Computed values

Within HSE06@PBE, a sheet of Ge2SSe [P21/m] (1 layer) is found to have an electron affinity (EA) of 3.10 eV.

InGa3Se4 [No. 8] was studied in rev-vdW-DF2, where its ΔEf equals -0.53 eV per atom.

Within r²SCAN+rVV10, bismuth replacing selenium (site 4 of 4) in WHf3Se8 [No. 25] (site fraction 1/16) is found to have an a of 3.513 angstrom, a cell length b of 13.27 angstrom, a lattice constant c of 6.189 angstrom, an average bond length at the dopant site (3 nearest neighbors) of 3.166 angstrom and a ΔV/V (per-atom volumes) of 0.510 %.

Within DFT-PBEsol, the AgCu6(001) surface [No. 12] (11.5 Å thin film) is found to have a D(E) averaged from about 0.2 eV below to about 0.2 eV above EF of 0.282 states/eV per atom.

Within DFT-PBE, the (010) surface of Ta2WMoSi8 [Cmm2] (4.0 Å film) is found to have a surface energy per unit area of 2.13 J m⁻².

ZnO (zinc oxide) was studied in DFT-PBEsol, where its theoretical largest energy gap near the Fermi level equals 0.722 eV and its theoretical energy of the lowest unoccupied state relative to the highest occupied state equals 0.722 eV. Experiment gives ZnO (P63mc) a band gap of 3.44 eV (0 K).

Within DFT-PBE, a neutral interstitial hydrogen atom in ZrTaCN [No. 160] (supercell of 28 atoms) is found to have a D(E) averaged from about 0.4 eV below to about 0.4 eV above EF of 0.301 states/eV per atom.

Within DFT-PBEsol, the (11-20) face of HfC (hafnium carbide) [No. 186] (3.8 Å thin film) is found to have an avg. NN distance rNN of 2.137 angstrom, a geometric slab thickness excluding atomic radii of 2.738 angstrom and a minimum distance between any two atoms of 2.110 angstrom.

Within r²SCANh, the TaVO5(010) surface [No. 11] (9.3 Å thin film) is found to have an ionization potential (IP) of 7.20 eV.

Within HSE06@PBE, the CsO3Cl(100) surface [No. 31] (13.1 Å thin film) is found to have a theoretical band gap of 6.55 eV.

A sheet of Ga3Te2Se [Cm] (1 layer) was studied in DFT (LDA) (remark: doubtful), where its ionization potential (IP) equals 5.33 eV.

A neutral arsenic antisite on the gallium site (site 2 of 2) in InGa2As3 [No. 156] (supercell of 24 atoms) was studied in DFT-PBE, where its average outward relaxation of the first-neighbor shell around the defect equals 0.072 angstrom and its largest displacement of a host atom equals 0.099 angstrom.

HfTiC [No. 65] was studied in MACE-MPA-0 (machine-learned potential), where its volume per atom equals 14.6 A^3/atom.

IrPtSi2 [P21/m] was studied in PW91, where its D(E) averaged from about 0.2 eV below to about 0.2 eV above EF equals 0.136 states/eV per atom.

the cinnabar-type cadmium telluride(10-10) surface (5.3 Å thin film) was studied in DFT-PBEsol, where its electron affinity (EA) equals 4.06 eV. Experimentally, CdTe (F-43m) has an electron affinity of 4.5 eV (300 K).

Within DFT (LDA), the neutral oxygen vacancy (4-fold site) in Cd2SnO4 (cadmium stannate) [No. 55] (28-atom cell, μi = μi(pure element)) (remark: doubtful: it includes the strain energy of another functional's geometry) is found to have an E_f of 4.47 eV.

Lithium replacing gold in W2AuAl5 [No. 123] (site fraction 1/4) was studied in RPBE, where its D(E) averaged from about 0.4 eV below to about 0.4 eV above EF equals 0.243 states/eV per atom.

Within DFT-PBE, the Al6P3As2Sb(100) surface [No. 5] (6.0 Å thin film) is found to have an electron affinity (EA) of 5.12 eV.

Within PET-MAD-S 1.6 (machine-learned potential), the Sn2SSe(11-20) surface [No. 166] (6.3 Å thin film) is found to have a surface energy per unit area of 0.54 J m⁻².

Within DFT-PBE, a neutral Al-on-Cu antisite in LuCu4Al8 [Immm] (26-atom cell) is found to have an average outward relaxation of the first-neighbor shell around the defect of 0.040 angstrom and a largest displacement of a host atom of 0.066 angstrom.

Within DFT-PBEsol, Ti3SiO8 [No. 21] is found to have an energy relative to the composition-weighted average of TiO2 and SiO2 in their I41/amd forms of 24.29 meV per atom.

Within DFT-PBEsol, the BiGaO3(11-20) surface [No. 161] (5.5 Å thin film) is found to have an avg. NN distance rNN of 1.944 angstrom, a geometric slab thickness excluding atomic radii of 4.491 angstrom and a minimum distance between any two atoms of 1.798 angstrom.

Within DFT (LDA), the (001) surface of fcc La [Fm-3m] (20.6 Å film) is found to have a D(E) averaged from about 0.2 eV below to about 0.2 eV above EF of 1.659 states/eV per atom.

A (001) film of W2Mo (about 14 Å thick, with Nb for the outermost W) was studied in DFT-PBEsol, where its work function Φ equals 3.96 eV.